Simulation summary

Li3CuB3O7 in P-1; r2SCAN+U; mean Bader charge on lithium atoms 0.90 e; mean Bader charge on copper atoms 1.24 e; mean Bader charge on boron atoms 2.41 e; mean Bader charge on oxygen atoms -1.60 e
C$_{6}$H$_{6}$BIO$_{2}$ in P$\bar{1}$; r2SCAN+rVV10; mean Bader charge on carbon atoms -0.17 e; mean Bader charge on hydrogen atoms 0.26 e; mean Bader charge on boron atoms 2.30 e; mean Bader charge on oxygen atoms -1.45 e; mean Bader charge on iodine atoms 0.07 e
Ag$_{2}$NbHfGe$_{4}$ in P4mm; r²SCAN; mean Bader charge on hafnium atoms 1.54 e; mean Bader charge on niobium atoms 1.07 e; mean Bader charge on silver atoms -0.17 e; mean Bader charge on germanium atoms -0.57 e
K2CuNbS4 in Fddd; r2SCAN+rVV10; mean Bader charge on potassium atoms 0.84 e; mean Bader charge on copper atoms 0.46 e; mean Bader charge on niobium atoms 1.82 e; mean Bader charge on sulfur atoms -0.99 e